fresnoite (Ba2TiSi2O8) / r²SCAN / nearest neighbours (Si–O) 1.59 Å / nearest neighbours (Ti–O) 1.69 Å / nearest neighbours (Ba–O) 2.66 Å
Sc5TiN6 (space group C2/m) / r²SCAN / nearest neighbours (Ti–N) 2.16 Å / nearest neighbours (Sc–N) 2.22 Å
Mg2VCl6 (space group C2/m) / r2SCAN+U+rVV10 / nearest neighbours (V–Cl) 2.49 Å / nearest neighbours (Mg–Cl) 2.50 Å
tavorite Fe(SO4)F (space group C2/c) / r2SCAN+U / nearest neighbours (S–O) 1.47 Å / nearest neighbours (Fe–F) 1.94 Å
Cd2Si2AsP3 (space group C2) / r²SCAN / nearest neighbours (Si–P) 2.26 Å / nearest neighbours (Si–As) 2.35 Å / nearest neighbours (Cd–P) 2.56 Å
NiSb2O4 (space group P4_2/mbc) / r2SCAN+U / nearest neighbours (Sb–O) 1.94 Å / nearest neighbours (Ni–O) 2.06 Å
Ta2CSeS (space group P3m1) / r2SCAN+rVV10 / nearest neighbours (Ta–C) 2.22 Å / nearest neighbours (Ta–S) 2.49 Å / nearest neighbours (Ta–Se) 2.61 Å
Ca3AsCl3 (space group Pm-3m) / r2SCAN+rVV10 / nearest neighbours (Ca–As) 2.86 Å / nearest neighbours (Ca–Cl) 2.86 Å
Hg4TeSeS2 (space group I-42m) / r2SCAN+rVV10 / nearest neighbours (Hg–S) 2.58 Å / nearest neighbours (Hg–Se) 2.66 Å / nearest neighbours (Hg–Te) 2.79 Å
BaSr3Ni (space group Pmn21) / r2SCAN+rVV10 / nearest neighbours (Ba–Ni) 2.93 Å / nearest neighbours (Sr–Ni) 2.93 Å
hexagonal YInO3 (space group P6_3cm) / r²SCAN / nearest neighbours (In–O) 2.09 Å / nearest neighbours (Y–O) 2.28 Å
Sn3GeTe4 (space group P4/mmm) / r2SCAN+rVV10 / nearest neighbours (Ge–Te) 3.01 Å / nearest neighbours (Sn–Te) 3.08 Å
SrAl4O7 (space group C2/c) / r²SCAN / nearest neighbours (Al–O) 1.72 Å / nearest neighbours (Sr–O) 2.53 Å
Zr4SiC3 (space group P6_3/mmc) / r²SCAN / nearest neighbours (Zr–C) 2.27 Å / nearest neighbours (Zr–Si) 2.85 Å
AgCu2O2(SO4)2 (space group C2/m) / r²SCAN / nearest neighbours (S–O) 1.44 Å / nearest neighbours (Cu–O) 1.77 Å / nearest neighbours (Ag–O) 2.55 Å
PbSn3Te4 (space group Cmmm) / r2SCAN+rVV10 / nearest neighbours (Sn–Te) 3.15 Å / nearest neighbours (Pb–Te) 3.22 Å
SrLaO2(O2) (space group Cm) / r²SCAN / nearest neighbours (O–O) 1.34 Å / nearest neighbours (La–O) 2.25 Å / nearest neighbours (Sr–O) 2.43 Å
NaNbCl6 (space group P2_1/c) / r2SCAN+rVV10 / nearest neighbours (Nb–Cl) 2.28 Å / nearest neighbours (Na–Cl) 2.75 Å
spinel-type Fe2AlO4 / r²SCAN / nearest neighbours (Al–O) 1.79 Å / nearest neighbours (Fe–O) 2.07 Å
PuHBrCl (space group R3m) / r2SCAN+rVV10 / nearest neighbours (Pu–H) 2.26 Å / nearest neighbours (Pu–Cl) 2.85 Å / nearest neighbours (H–Br) 2.96 Å
Ta2Ru (space group I4/mmm) / r²SCAN / nearest neighbours (Ta–Ru) 2.75 Å
La4Ga2O9 (space group P2_1/c) / r²SCAN / nearest neighbours (Ga–O) 1.82 Å / nearest neighbours (La–O) 2.35 Å
NiPt4 (space group I4/m) / r²SCAN / nearest neighbours (Pt–Pt) 2.71 Å / nearest neighbours (Ni–Pt) 2.72 Å
CuSbSe2 (space group R3m) / r2SCAN+rVV10 / nearest neighbours (Cu–Se) 2.33 Å / nearest neighbours (Sb–Se) 2.79 Å